Simulation summary

According to ωB97X-D3(BJ), gaseous SiBr4⁺ (doublet, cation of: silicon tetrabromide) has a length of the shortest bond between central Si and ligand Br of 2.125 Å, a longest centre–ligand distance r$_{max}$(Si–Br) of 2.245 Å, a smallest Br–Si–Br bond angle of 80 ° and a largest Br–Si–Br bond angle of 118 °.